{"compound": "gold indium antimonide Au2InSb", "space_group": "R-3m", "method": "DFT-r2SCAN", "interband ε2 (0.5 eV)": 91, "interband ε2 (0.75 eV)": 65, "interband ε2 (1 eV)": 43, "interband ε2 (1.25 eV)": 33, "interband ε2 (1.5 eV)": 24, "interband ε2 (2 eV)": 18}
{"compound": "MgHf5Rh6", "space_group": "Immm", "method": "DFT-r2SCAN", "interband ε2 (0.5 eV)": 79, "interband ε2 (0.75 eV)": 34, "interband ε2 (1 eV)": 20, "interband ε2 (1.25 eV)": 15, "interband ε2 (1.5 eV)": 14, "interband ε2 (2 eV)": 10}
{"compound": "hafnium vanadium gold nitride Hf2VAuN", "space_group": "P4/mmm", "method": "DFT-r2SCAN", "interband ε2 (0.5 eV)": 22, "interband ε2 (0.75 eV)": 24, "interband ε2 (1 eV)": 15, "interband ε2 (1.25 eV)": 17, "interband ε2 (1.5 eV)": 17, "interband ε2 (2 eV)": 20}
{"compound": "NbV2Fe3", "space_group": "P4/mmm", "method": "DFT-r2SCAN", "interband ε2 (3 eV)": 23, "interband ε2 (5 eV)": 9.7}
{"compound": "erbium silicide ErSi2", "space_group": "Cmcm", "method": "DFT-r2SCAN", "interband ε2 (3 eV)": 12, "interband ε2 (5 eV)": 11}
{"compound": "intermetallic Zr12Zn3Al", "space_group": "P4/mmm", "method": "DFT-r2SCAN", "interband ε2 (3 eV)": 15, "interband ε2 (5 eV)": 6.2}
{"compound": "intermetallic Ti2Mn3Ga", "space_group": "P63/mmc", "method": "DFT-r2SCAN", "interband ε2 (0.5 eV)": 61, "interband ε2 (0.75 eV)": 50, "interband ε2 (1 eV)": 39, "interband ε2 (1.25 eV)": 33, "interband ε2 (1.5 eV)": 32, "interband ε2 (2 eV)": 25}
{"compound": "intermetallic La2Ag6Al9", "space_group": "P6/mmm", "method": "DFT-r2SCAN", "interband ε2 (3 eV)": 12, "interband ε2 (5 eV)": 5.7}
{"compound": "intermetallic Pd9AgBi2", "space_group": "P4/mmm", "method": "DFT-r2SCAN", "interband ε2 (0.5 eV)": 54, "interband ε2 (0.75 eV)": 52, "interband ε2 (1 eV)": 67, "interband ε2 (1.25 eV)": 57, "interband ε2 (1.5 eV)": 44, "interband ε2 (2 eV)": 29}
{"compound": "intermetallic Mn3Pt", "space_group": "I4/mmm", "method": "DFT-r2SCAN", "interband ε2 (0.5 eV)": 57, "interband ε2 (0.75 eV)": 33, "interband ε2 (1 eV)": 26, "interband ε2 (1.25 eV)": 22, "interband ε2 (1.5 eV)": 20, "interband ε2 (2 eV)": 17}
{"compound": "ZrTi3As2", "space_group": "I4mm", "method": "DFT-r2SCAN", "interband ε2 (0.5 eV)": 50, "interband ε2 (0.75 eV)": 34, "interband ε2 (1 eV)": 33, "interband ε2 (1.25 eV)": 34, "interband ε2 (1.5 eV)": 27, "interband ε2 (2 eV)": 18}
{"compound": "intermetallic Zr2ZnAl3", "space_group": "P63/mmc", "method": "DFT-r2SCAN", "interband ε2 (3 eV)": 17, "interband ε2 (5 eV)": 13}